Computed values

the Ba₂GeO₂S₂(010) surface (P2₁/m) (9.2 Å slab) was studied in HSE06, where its γ_surf equals 0.4 J/m². The (100) surface plane of Cu₅GaAl₂ intermetallic (I4/mmm) (10.5 Å slab) was studied in PBEsol, where its γ_surf equals 1.2 J/m². Within PET-OMAD-S (machine-learned potential), the (0001) surface plane of magnesium nickel oxide MgNiO₃ (R3̄) (13.5 Å slab) is found to have a γ_surf of 0.9 J/m². the pyrite-type GeN₂(001) surface (Pa3̄) (9.4 Å slab) was studied in PBEsol, where its γ_surf equals 1.8 J/m². the Y₆CSe₃S₂(010) surface (C2/m) (5.8 Å slab) was studied in r2SCAN, where its γ_surf equals 1.0 J/m². Within EAM (force field), the Heusler AlCo₂Ti(110) surface (Fm3̄m) (6.1 Å slab) is found to have a γ_surf of 1.5 J/m². Within LDA, the (010) surface plane of rubidium potassium tin antimonide RbK₂SnSb₃ (Cm) (6.5 Å slab) (remark: doubtful: it includes the strain energy of another functional's geometry) is found to have a γ_surf of 0.4 J/m². The (101̄0) surface plane of hafnium copper silicide Hf₃Cu₄Si₂ (P6̄2m) (21.6 Å slab) was studied in r2SCAN+SOC (remark: doubtful: it includes the strain energy of another functional's geometry), where its γ_surf equals 2.4 J/m². Within PBEsol, the (112̄0) surface plane of tin phosphide Sn₃P₄ (R3̄m) (4.1 Å slab) is found to have a γ_surf of 0.5 J/m². The (110) surface of Mg3PdAu (Cmcm) (9.0 Å film) was studied in PET-OMat-S (machine-learned potential), where its γ_surf equals 0.9 J/m². The (110) surface plane of rubidium nickel sulfide Rb₂Ni₃S₄ (Fmmm) (7.5 Å slab) was studied in PBEsol (remark: doubtful), where its γ_surf equals 0.9 J/m². The (100) surface plane of potassium cadmium arsenide KCdAs (P4/nmm) (4.5 Å slab) was studied in r2SCAN, where its γ_surf equals 0.4 J/m². The (101̄1) surface plane of scandium cobalt germanide ScCo₆Ge₆ (P6/mmm) (7.5 Å slab) was studied in HSE06 (remark: doubtful: it includes the strain energy of another functional's geometry), where its γ_surf equals 1.9 J/m². Within PET-MAD-S 1.6 (machine-learned potential), the NiPo(101̄0) surface (P6₃/mmc) (14.4 Å slab) is found to have a γ_surf of 0.6 J/m². Within r2SCAN, the (112̄0) surface plane of hafnium sulfide Hf₂S (P6₃/mmc) (8.4 Å slab) is found to have a γ_surf of 2.0 J/m². Within PBEsol, the (112̄0) surface plane of zinc oxide ZnO (R3m) (4.8 Å slab) is found to have a γ_surf of 1.1 J/m².